Q: What does DFT-PBEsol give for TiSiC2 (P3m1) (remark: without LO-TO splitting)?
A: The ω_max(Γ) is 721 1/cm.